HfZrGeP (R3m) by PET-OMat-S (machine-learned potential) -> shear modulus (Hill average) 44.58 GPa, Young's modulus (Hill average) 118.8 GPa, elastic constant C11 157.7 GPa, elastic constant C12 81.79 GPa, elastic constant C13 108.9 GPa, elastic constant C33 154.3 GPa
PdPt$_2$Pb$_2$ (R-3m) by PET-OMat-S (machine-learned potential) -> shear modulus (Hill average) 17.25 GPa, Young's modulus (Hill average) 48.91 GPa, elastic constant C11 116.1 GPa, elastic constant C12 97.79 GPa, elastic constant C13 83.85 GPa, elastic constant C33 126.1 GPa